Calculated properties

compound & space group & system & theory & result \\
\hline
Ba3CaAg4Se2Te2F4 & I4mm & +0.8% biaxial strain in the (001) plane & r2SCAN0 & theoretical minimum direct energy gap 2.868 eV \\
K$_{5}$H$_{4}$Br & R$\bar{3}$m & - & DFT-LDA & heat of formation -0.64 eV/atom \\